Eu$_{3}$BiV$_{4}$O$_{16}$ (C222) by DFT-r2SCAN -> formation energy relative to the convex hull 0.0 meV per atom, cohesive energy 5.80 eV per atom, crystal density 5.55 g/cc, E$_{form}$ (SOC) -2.749 eV per atom